DFT results

CaAuAl intermetallic (space group P4/nmm, #129)
functional: PBEsol
density of states N(E) averaged over approximately E_F ± 0.2 eV: 0.513 states/eV per atom

TiAuAl2 intermetallic (space group P4/mmm, #123), neutral missing Au atom, 32-atom cell
functional: LDA
density of states N(E) averaged over approximately E_F ± 0.4 eV: 0.553 states/eV per atom

BaPdIn intermetallic (space group C2/m, #12), (001)-oriented surface, 22.8 Å film
functional: HSE06
work function: 2.24 eV

hafnium tantalum carbide (Hf2Ta2C3) (space group R3m, #160)
functional: PBEsol
remark: doubtful: the average over energy may be far from the value at the Fermi level itself, and can even change the other way
density of states N(E) averaged over approximately E_F ± 0.4 eV: 0.422 states/eV per atom

cadmium mercury selenide (Cd5HgSe6) (space group P31m, #157)
functional: Stillinger-Weber (force field)
bulk modulus: 53 GPa

titanium rhodium nickel boride (Ti2Rh4Ni2B) (space group I4/mmm, #139), Hf-on-Ti substitution, 1 in 8
functional: rev-vdW-DF2
remark: doubtful: it includes the strain energy of another functional's geometry
ΔE_sub: -0.73 eV

Ca3Mg3In2Ga intermetallic, (10-10) thin film, about 14 Å thick (on the ordered crystal's own axes)
functional: PBEsol
a-axis length: 4.241 angstrom
unit-cell edge length b: 7.925 angstrom
average nearest-neighbor distance: 2.988 angstrom
vertical distance between the top and bottom atoms: 12.22 angstrom

BaMg2Zn2Ge2 (space group R-3m), Sb substituting for Ge, 1 in 8
functional: HSEsol
density of states N(E) averaged over approximately E_F ± 0.4 eV: 0.181 states/eV per atom

beryllium zinc telluride (BeZnTe2) (space group Pmc21, #26), neutral interstitial Kr atom, 32-atom cell, from the pure elements
functional: PET-OMat-S (machine-learned potential)
ΔE_f: 3.64 eV

Sc3BiTe2 (space group I4/mmm)
functional: PET-OMAD-S (machine-learned potential)
V/N: 24.9 Å^3/atom

CoPtNi2Al4 (space group P4mm), (110) surface, 10.2 Å film
functional: HSE06
remark: doubtful
work function: 4.90 eV

ordered Cd0.5Hg0.5Se0.25Te0.75 (space group Pmm2, #25), Au-on-Hg substitution, 1 in 8
functional: MS0
remark: doubtful: it includes the strain energy of another functional's geometry
ΔE_sub: 0.77 eV